Simulation summary

Calculations on silicon on the hafnium site paired with a vacancy on the hafnium sublattice in monoclinic HfO2 (space group P2_1/c) (charge -3, spin 1/2, about C1 symmetry, nucleus: Hf with 7 O at 2.04 to 2.24 Å, 2.21 Å from the atom with the most spin) with r2SCAN on HSE06 geometries (remark: the isotropic part lacks core polarization) yield an isotropic ¹⁷⁷Hf hyperfine coupling a of -18.8 MHz and an axial ¹⁷⁷Hf hyperfine coupling b (A∥ = a + 2b) of -0.64 MHz.

Calculations on interstitial N in HfZrO4 (space group Pc) (polar orthorhombic phase, Hf and Zr in alternate (001) planes, charge +2, spin 1/2, about C1 symmetry, nucleus: Hf with 7 O at 1.97 to 2.27 Å and 1 N at 2.37 Å, 2.37 Å from the atom with the most spin) with PBEsol on HSE06 geometries (remark: the isotropic part lacks core polarization) yield an isotropic ¹⁷⁷Hf hyperfine coupling a of -1.13 MHz and an axial ¹⁷⁷Hf hyperfine coupling b (A∥ = a + 2b) of 2.27 MHz.